Calculated properties

| compound | space group | case | theory | result |
|---|---|---|---|---|
| TaPtTe5 | Cmcm, orthorhombic | -1.5% biaxial strain parallel to (010) | DFT-LDA | DOS near EF (about ±0.4 eV) 0.285 states/eV per atom |
| Ni4Cu5Sn3 | P3m1, trigonal | - | GGA-PBEsol | ΔEf -0.07 eV atom⁻¹ |
| SrMoO4 | I4_1/a, tetragonal | external pressure of 16 GPa | HSE06 hybrid DFT | calculated band gap 5.36 eV |
| Nb5Pd2 | I4/mmm, tetragonal | - | WC | calculated band gap 0.00 eV |